Calculated properties

hafnium tungsten titanium carbide HfWTiC3 (P3m1, trigonal)
functional: GGA-PBE
remark: doubtful: it includes the strain energy of another functional's geometry
enthalpy of formation: -0.62 eV per atom